compound & space group & case & theory & remark & result \\
\hline
SrPtPb & P213 & -1.5% biaxial strain in the (001) plane & rSCAN & - & density of states within about 0.4 eV of the Fermi energy 0.486 states/eV per atom \\
Sn2In2Te5 & P3m1 & P3m1 order with 36% unlike pairs & rev-vdW-DF2 & - & density of states within about 0.4 eV of the Fermi energy 0.372 states/eV per atom; energy measured from that of the P$\bar{3}$m1 ordering with an unlike-pair fraction of 29% -2.839 meV per atom \\
LaCuSe3 & R-3c & - & r²SCAN & - & density of states within about 0.4 eV of the Fermi energy 0.392 states/eV per atom \\
CoTeO & P4/nmm & - & LDA & - & density of states within about 0.4 eV of the Fermi energy 0.734 states/eV per atom \\
Ca$_7$As$_3$O$_2$ & I4/mmm & - & MS-PBEl & - & density of states within about 0.4 eV of the Fermi energy 0.433 states/eV per atom \\
La2CoIr3B4C2 & C222 & - & TPSS & - & density of states within about 0.4 eV of the Fermi energy 0.560 states/eV per atom \\
Cd$_3$Pb$_3$S$_2$Te$_4$ & P4mm & - & PBEsol & - & density of states within about 0.4 eV of the Fermi energy 0.235 states/eV per atom \\
C$_4$H$_6$As$_{10}$ & P2$_1$/c & at 2 GPa & LDA & - & density of states within about 0.4 eV of the Fermi energy 0.108 states/eV per atom \\
ZnLaCd$_4$ & Pmma & - & PBEsol & - & density of states within about 0.4 eV of the Fermi energy 0.399 states/eV per atom \\
holmium monoselenide (HoSe) & I4/mmm & +3% uniaxial strain along [100], other dimensions held & PBEsol+SOC & - & density of states within about 0.4 eV of the Fermi energy 2.396 states/eV per atom; maximum atom-resolved spin moment 3.254 μ_B; largest single-atom μ$_{orb}$ (magnitude) 3.949 μ_B \\
Mo$_5$CrTa$_6$ & Immm & - & r²SCAN & - & density of states within about 0.4 eV of the Fermi energy 0.809 states/eV per atom \\
W$_4$Te$_7$S & Pm & -1.5% biaxial strain in the (001) plane & HSEsol & - & density of states within about 0.4 eV of the Fermi energy 0.133 states/eV per atom \\
C$_4$N$_5$Se$_3$ & P$\bar{1}$ & +2% biaxial strain in the (001) plane, other dimensions held & rVV10 & doubtful: the average over energy may be far from the value at the Fermi level itself, and can even change the other way & density of states within about 0.4 eV of the Fermi energy 0.197 states/eV per atom \\
AuAgTa$_3$ & Fmm2 & I4mm order & HSE06 & - & density of states within about 0.4 eV of the Fermi energy 0.464 states/eV per atom \\
Ti$_2$MoNbO$_8$ & C222 & -4.5% biaxial strain in the (001) plane, other dimensions held & PBEsol & doubtful: the average over energy may be far from the value at the Fermi level itself, and can even change the other way & density of states within about 0.4 eV of the Fermi energy 0.427 states/eV per atom \\
InBi4Se7 & P-3m1 & -1% biaxial strain in the (0001) plane & HSE06+D3(BJ) & doubtful: the average over energy may be far from the value at the Fermi level itself, and can even change the other way & density of states within about 0.4 eV of the Fermi energy 0.226 states/eV per atom \\
Sn$_8$Co$_4$Mg$_4$CaSr$_2$Ba & I4/mmm & - & vdW-DF3-opt1 & - & density of states within about 0.4 eV of the Fermi energy 0.637 states/eV per atom \\
Sn$_3$Zn$_3$Se$_5$Te & C2/m & - & LDA & - & density of states within about 0.4 eV of the Fermi energy 0.245 states/eV per atom \\
Fe2NiB & I-4 & -0.5% uniaxial strain along [001] & PBEsol & - & density of states within about 0.4 eV of the Fermi energy 0.938 states/eV per atom; electron spin polarization in an energy window around E$_F$ -15.79 %; maximum atom-resolved spin moment 1.854 μ_B; elastic strain energy 0.234 meV per atom; tension-positive uniaxial stress -1.818 GPa \\
Mn$_6$CrTi$_5$ & Immm & +3% uniaxial strain along [010] & revTPSS & - & density of states within about 0.4 eV of the Fermi energy 0.999 states/eV per atom \\
Mn8FeCoZn2 & I4/mmm & - & mBEEF & not the ground state; doubtful & density of states within about 0.4 eV of the Fermi energy 0.857 states/eV per atom; electron spin polarization in an energy window around E$_F$ 12.96 %; maximum atom-resolved spin moment 3.085 μ_B \\
Cd$_8$La$_2$SrBa$_5$ & I4/mmm & - & HSE06 & - & density of states within about 0.4 eV of the Fermi energy 0.745 states/eV per atom \\
Sr3Ru2O7 & I4/mmm & +1% biaxial strain in the (110) plane & PBEsol & - & density of states within about 0.4 eV of the Fermi energy 0.532 states/eV per atom; electron spin polarization in an energy window around E$_F$ -4.89 %; maximum atom-resolved spin moment 0.816 μ_B \\
RuW$_5$Ta$_6$ & Immm & - & LDA & - & density of states within about 0.4 eV of the Fermi energy 0.549 states/eV per atom \\